First-principles data

[rVV10] Ti2VSe6 [#12], two-dimensional structure, 1 layer: work function = 5.50 eV
[MS1] TiNi4 [#87] (remark: doubtful: it includes the strain energy of another functional's geometry): formation energy = -0.27 eV per atom
[r2SCAN] Sr3Pd7Si2 [#12], silicon-site gallium, 1 in 6: unit-cell parameter a = 9.893 Å, lattice parameter b = 5.715 Å, lattice parameter c = 8.846 Å, ⟨dNN⟩ (dopant site, 6-fold coordination) = 2.494 Å, volume change per atom = 0.113 %
[r2SCAN+SOC] TaW3SSe7 [#8], neutral selenium-site vacancy (site 3 of 7), 24-atom cell: density of electronic states g(E) within roughly 0.4 eV on either side of the Fermi level = 0.126 states/eV per atom
[LDA] Ti2TaMo6 [#12], neutral molybdenum-site vacancy (14-fold site), 27-atom cell, from the pure elements (remark: doubtful: it includes the strain energy of another functional's geometry): defect formation enthalpy ΔHf = 4.07 eV
[PET-OMat-S (machine-learned potential)] CdSnZn2Te4 [#82] (remark: doubtful: the cell is unstable against strain in DFT): bulk modulus B0 = 34 GPa
[LDA] Ba5Al6 [P-6m2], neutral Ba interstitial, 33-atom cell, Al-rich (remark: doubtful: it includes the strain energy of another functional's geometry): defect formation enthalpy ΔHf = 1.27 eV
[PET-MAD-S 1.6 (machine-learned potential)] Cd2GeAs4 [#62], cadmium-site silver, 1 in 8: energy of substitution = 0.65 eV
[r2SCAN] Zr4NbC4 [I4/m]: density of electronic states g(E) within roughly 0.4 eV on either side of the Fermi level = 0.403 states/eV per atom
[r2SCAN+rVV10] PtPd4InGe [#123], platinum-site cobalt, 1 in 4: density of electronic states g(E) within roughly 0.4 eV on either side of the Fermi level = 0.332 states/eV per atom, spin polarisation near the Fermi level = -11.32 %, total magnetic moment per cell = 2.06 Bohr magnetons, highest spin magnetic moment among all atomic sites = 2.025 Bohr magnetons
[r2SCAN] CuTiGe(010) [#62], 3.8 Å film: work function = 4.25 eV
[PET-OMat-S (machine-learned potential)] NiTe(11-20) [#160], 5.2 Å film: surface energy γ = 0.46 J/m^2
[PET-OMAD-S (machine-learned potential)] Zr2PdAu [P4/mmm], Cd substituting for Au, 1 in 8: energy of substitution = 0.94 eV
[vdW-DF-cx] RuPtNi2Al4 [#99], neutral aluminum-site vacancy (next to 6 Al, 4 Ni and 4 Pt), 32-atom cell, from the pure elements (remark: doubtful: it includes the strain energy of another functional's geometry): defect formation enthalpy ΔHf = 2.10 eV
[PBEsol] Ti6Bi2P [P-62m]: formation energy = -0.57 eV per atom
[HISS] MgSc5Ni4(110) [#123], 6.7 Å film: calculated bandgap = 0.00 eV
[HSE06] Zn3N2 [#206], nitrogen-site sulfur (site 2 of 2), 1 in 16 (remark: doubtful: it includes the strain energy of another functional's geometry): energy of substitution = 0.00 eV
[rev-vdW-DF2] CoCu2Al4(110) [#12], 7.9 Å film (remark: doubtful: it includes the strain energy of another functional's geometry): surface energy γ = 1.26 J/m^2
[TM] Au4SiGeO6 [P1]: median optical transition energy = 5.461 eV
[r2SCANh] NbSeO5 [#1], niobium-site scandium (6-fold site), 1 in 4: calculated max. energy gap near EF = 3.740 eV, calculated ε(lowest unoccupied) − ε(highest occupied) = 3.740 eV
[r2SCAN] Ta3W2C5 [Immm]: unit-cell parameter a = 3.126 Å, lattice parameter b = 4.428 Å, lattice parameter c = 15.62 Å, mass per unit volume = 14.91 g/cm3, ⟨dNN⟩ = 2.201 Å, separation of the closest pair of atoms = 2.190 Å
[HSE06] Zr3PdZn2 [#123], neutral zinc-site vacancy, 24-atom cell, from the pure elements (remark: doubtful: it includes the strain energy of another functional's geometry): defect formation enthalpy ΔHf = 1.70 eV
[HSE06] IrCo2Al [P4/mmm], (110) surface, 7.4 Å film: calculated bandgap = 0.00 eV
[LDA] Hf3Ti2Pt3 [#193], neutral interstitial boron atom, 32-atom cell, from the pure elements (remark: doubtful: it includes the strain energy of another functional's geometry): defect formation enthalpy ΔHf = -1.09 eV
[PBEsol] Rb2CuAuCl6(100) [#139], 7.0 Å film: ionisation energy = 6.18 eV
[HSE06] K2CdPbO4 [P2/m]: calculated ε(lowest unoccupied) − ε(highest occupied) = 2.142 eV
[PBEsol] Au8Sb [I4/mmm]: bulk modulus B0 = 152 GPa
[r2SCAN+rVV10] Ni6Au2Sn4BiSb [#1]: calculated bandgap = 0.00 eV
[PET-OMAD-S (machine-learned potential)] Pd8GaTe2 [#2]: formation energy = -0.35 eV per atom
[LDA] La3Cu4P4 [#71], neutral interstitial carbon atom, 33-atom cell, from the pure elements (remark: doubtful: it includes the strain energy of another functional's geometry): defect formation enthalpy ΔHf = 2.59 eV
[HSE06] Hf2InN [P63/mmc], Nb substituting for Hf, 1 in 16: density of electronic states g(E) within roughly 0.4 eV on either side of the Fermi level = 0.287 states/eV per atom
[r2SCAN] AgRhF5 [#15], neutral fluorine-site vacancy (site 2 of 3), 28-atom cell: density of electronic states g(E) within roughly 0.4 eV on either side of the Fermi level = 0.481 states/eV per atom, spin polarisation near the Fermi level = -53.57 %, total magnetic moment per cell = 2.999 Bohr magnetons, highest spin magnetic moment among all atomic sites = 0.434 Bohr magnetons